First-principles data

Formula & Space group & System & Functional & Remark & Result \\
\hline
tetragonal IrCoSi & P4/nmm & Fe incorporated on the Ir sublattice ($\mathrm{Fe_{Ir}}$), 1 in 8 & PBEsol & - & density of states within about 0.4 eV of the Fermi level 1.033 states/eV per atom; spin polarisation near the Fermi level -10.40 %; net spin moment of the cell 4.95 μB; largest spin moment on one atom 2.377 μB \\
trigonal Ba$_5$V$_5$O$_{14}$ & P$\bar{3}$m1 & Bi incorporated on the vanadium sublattice ($\mathrm{Bi_{V}}$) (site 2 of 3), 1 in 5 & BEEF-vdW & - & density of states within about 0.4 eV of the Fermi level 0.280 states/eV per atom; spin polarisation near the Fermi level 61.37 %; net spin moment of the cell 1.002 μB; largest spin moment on one atom 1.114 μB \\
Ge2Si5C & Amm2 & - & GFN1-xTB (tight binding) & - & density of states within about 0.4 eV of the Fermi level 0.183 states/eV per atom \\
tetragonal LaRuPdSi$_2$ & I$\bar{4}$m2 & - & r2SCAN & - & density of states within about 0.4 eV of the Fermi level 0.524 states/eV per atom \\
Fe2Zr3Si4 & C2/m & - & r2SCAN+rVV10 & - & density of states within about 0.4 eV of the Fermi level 0.505 states/eV per atom \\
rhombohedral Bi$_4$As$_3$ & R$\bar{3}$m & neutral As self-interstitial ($\mathrm{As_{i}}$), 28-atom cell & HSE06 & - & density of states within about 0.4 eV of the Fermi level 0.450 states/eV per atom \\
UNi4Al & F-43m & In substituting for Al, 1 in 4 & r2SCAN+SOC & - & density of states within about 0.4 eV of the Fermi level 1.282 states/eV per atom \\
trigonal NbWSe$_3$Te & P3m1 & - & r2SCAN+rVV10 & - & density of states within about 0.4 eV of the Fermi level 0.472 states/eV per atom \\
cubic Hf$_2$AgS$_4$ & Fd$\bar{3}$m & - & HISS & - & density of states within about 0.4 eV of the Fermi level 0.332 states/eV per atom; shear modulus (Hill average) 22.33 GPa; Young's modulus (Hill average) 61.65 GPa; elastic constant C11 107.9 GPa; elastic constant C12 75.11 GPa; elastic constant C44 27.44 GPa \\
hexagonal LaAu$_5$ & P6/mmm & Zn incorporated on the Au sublattice ($\mathrm{Zn_{Au}}$) (6-fold site), 3.33% Zn & r2SCAN+D4 & - & density of states within about 0.4 eV of the Fermi level 0.524 states/eV per atom \\
tetragonal TaIrCo$_6$ & P4/mmm & neutral Ta on the Ir site ($\mathrm{Ta_{Ir}}$), 32-atom cell & EV93 & - & density of states within about 0.4 eV of the Fermi level 1.119 states/eV per atom; spin polarisation near the Fermi level -33.94 %; net spin moment of the cell 25.31 μB; largest spin moment on one atom 1.298 μB \\
Ti2Al & P63/mmc & neutral Ti-on-Al antisite, 36-atom cell & LDA & - & density of states within about 0.4 eV of the Fermi level 1.124 states/eV per atom \\
orthorhombic Ba$_2$Ir$_3$AgSn$_4$ & C222 & - & HSE06 & - & density of states within about 0.4 eV of the Fermi level 0.565 states/eV per atom \\
hexagonal Ti$_5$Ge$_3$ & P6$_3$/mcm & Y incorporated on the Ti sublattice ($\mathrm{Y_{Ti}}$) (15-fold site), 1 in 20 & rev-vdW-DF2 & - & density of states within about 0.4 eV of the Fermi level 0.743 states/eV per atom \\
trigonal Zr$_3$TiVGe$_3$ & P$\bar{3}$1m & - & r2SCAN & - & density of states within about 0.4 eV of the Fermi level 0.537 states/eV per atom \\
hexagonal FeNi$_2$ & P$\bar{6}$2m & neutral H interstitial defect ($\mathrm{H_{i}}$), 27-atom cell & r2SCAN & - & density of states within about 0.4 eV of the Fermi level 0.768 states/eV per atom; spin polarisation near the Fermi level -64.50 %; net spin moment of the cell 37.75 μB; largest spin moment on one atom 3.035 μB \\
cubic Ca$_3$MgN & Pm$\bar{3}$m & P incorporated on the N sublattice ($\mathrm{P_{N}}$), 1 in 7 & LDA & - & density of states within about 0.4 eV of the Fermi level 0.686 states/eV per atom \\
Yb$_2$MnS$_4$ thiospinel & - & - & PBEsol+SOC & doubtful; 4f moments left out & density of states within about 0.4 eV of the Fermi level 0.025 states/eV per atom; largest spin moment on one atom 4.096 μB; largest orbital moment on one atom, in size 0.008 μB \\
orthorhombic lead dioxide (PbO$_2$) & Pnma & Sn incorporated on the Pb sublattice ($\mathrm{Sn_{Pb}}$), 1 in 8 & PBEsol & - & density of states within about 0.4 eV of the Fermi level 0.503 states/eV per atom \\
B2 ruthenium aluminide & - & In incorporated on the Ru sublattice ($\mathrm{In_{Ru}}$), 1 in 16 & PBEsol & - & density of states within about 0.4 eV of the Fermi level 0.671 states/eV per atom \\
trigonal Ti$_6$CoSe$_2$ & P31m & neutral Co on the Se site ($\mathrm{Co_{Se}}$), 27-atom cell & r2SCAN & - & density of states within about 0.4 eV of the Fermi level 0.897 states/eV per atom \\
Zr3Pd2In & P4/mmm & - & MS-PBEl & - & density of states within about 0.4 eV of the Fermi level 0.876 states/eV per atom \\
orthorhombic Ca$_2$Cu$_3$O$_5$ & Cmmm & Ag incorporated on the Ca sublattice ($\mathrm{Ag_{Ca}}$), 1 in 8 & HSE06 & - & density of states within about 0.4 eV of the Fermi level 0.210 states/eV per atom \\
hexagonal dihafnium sulfide (Hf$_2$S) & P6$_3$/mmc & Cd incorporated on the Hf sublattice ($\mathrm{Cd_{Hf}}$), 1 in 16 & LDA & - & density of states within about 0.4 eV of the Fermi level 0.407 states/eV per atom \\